compound & symmetry & case & functional & surface energy σ [J m⁻²] \\
\hline
AsPSiZn & Cc & (20-1) slab & r²SCAN+rVV10 & 1.0 \\
CdN2Ti3 & P6_3/mmc & (10-10) slab & r2SCAN & 1.8 \\
HfP4Ru6 & P-6m2 & (20-21) slab & r2SCAN & 2.0 \\
Sr4TiN4 & P-1 & (110) surface & r²SCAN+rVV10 & 1.0 \\